Calculations on trigonal MnPaSbO$_{6}$ in #163 with r2SCAN+U yield an energy above the hull (EAH) of 177 meV atom⁻¹, a density of 7.01 g/cm3 and a ΔE$_{f}$ with SOC of -2.510 eV per atom.
With r²SCAN, we obtain for trigonal Zr$_{3}$TiC$_{2}$Sb$_{2}$ in #156 an average Bader volume of Zr of 13.8 Å³, an average Bader volume of Ti of 10.0 Å³, an average Bader volume of C of 15.2 Å³ and an average Bader volume of Sb of 28.2 Å³.
With r²SCAN, we obtain for monoclinic Ca$_{2}$Mn$_{2}$N$_{3}$ in #12 an imaginary dielectric function ε$_{2}$ (interband only) at 3 eV of 9.1 and an imaginary dielectric function ε$_{2}$ (interband only) at 5 eV of 4.4.
With r²SCAN, we obtain for tetragonal ordered CaMg$_{0.75}$Zn$_{0.25}$ in #123 a DOS at E$_{F}$ of 0.73 per eV per atom.